{"compound": "CsHg", "space_group": "No. 2", "method": "DFT-PBE", "volume [Å³ per atom]": 52.7}
{"compound": "Co4AsP3", "space_group": "Pm", "method": "DFT-r2SCAN", "bulk modulus [GPa]": 187}
{"compound": "TlSc(SO4)2", "space_group": "No. 164", "method": "an optimally tuned hybrid with spin-orbit coupling", "calculated band gap [eV]": 7.86}
{"compound": "MgNiCuIn", "space_group": "F-43m", "method": "DFT-r2SCAN", "net moment [μB per atom]": 0.00}
{"compound": "CsNaH2", "space_group": "I-42d", "method": "DFT-r2SCAN", "net moment [μB per atom]": 0.00}
{"compound": "Er2RhPt", "space_group": "No. 123", "method": "DFT-PBE", "energy of formation [eV per atom]": -1.07}
{"compound": "ScCoNiH6", "space_group": "P-6m2", "method": "DFT-r2SCAN", "density [g/cm³]": 4.57, "cohesive energy [eV/atom]": 3.29, "states at Fermi level [per eV per atom]": 0.31}
{"compound": "BaMg4Si3", "space_group": "No. 123", "method": "DFT-r2SCAN", "calculated band gap [eV]": 0.00}